Calculated properties

We ran r2SCAN+rVV10 on Li6Bi7Te14 (R-3) and found that its density is 6.75 g/cm³, its energy above competing phases is 24 meV/atom, its cohesive energy is 2.86 eV/atom and its states at Fermi level is 0.36 per eV per atom. We ran r2SCAN on HfCo2Si2 (I4/mmm) and found that its shear modulus is 123 GPa and its Young's modulus is 309 GPa. When Ca3C16IBr (R3m) is calculated with r2SCAN+rVV10, the volume is 13.8 Å³ per atom. When CuZn2NiS4 (I-42m) is calculated with HSE06, the calculated band gap is 0.63 eV. When InSi24Sb8 (P-3m1) is calculated with r2SCAN, the magnetic moment is 0.00 μB per atom. When Ba5BeB2N6 (I4/mmm) is calculated with r2SCAN+rVV10, the volume is 19.5 Å³ per atom. When LiRh3O6 (Pnma) is calculated with r2SCAN, the shear modulus is 72 GPa and the Young's modulus is 189 GPa. We ran r2SCAN on a (110)-oriented cubic calcium metatantalate surface and found that its surface energy is 1.26 J/m². When CaFe3B2 (P6/mmm) is calculated with r2SCAN, the mean surface energy of the equilibrium shape is 2.05 J/m², the share of the equilibrium shape on its main form of face is 23 %, the flatness of the equilibrium shape is 1.06, the elongation of the equilibrium shape is 1, the sphericity of the equilibrium shape is 0.98 and the formation energy of a 5 nm particle is 0.054 eV per atom. We ran r2SCAN on divanadium pentoxide (V2O5) (Fdd2) and found that its magnetic moment is 0.00 μB per atom. When CsSi17P3 (Pmmn) is calculated with r2SCAN+rVV10, the formation energy is -0.12 eV per atom. When ditantalum pentoxide (Ta2O5) (Immm) is calculated with HSE06, the calculated band gap is 4.82 eV. In experiments on Ta2O5 (phase not stated), the band gap is 4.0 eV.